MgNdSi₂ [#141] was studied in r²SCAN, where its colour CIELAB (L*) equals 77, its colour CIELAB (a*) equals -1, its colour CIELAB (b*) equals 1 and its colour CIELAB (C*) equals 1.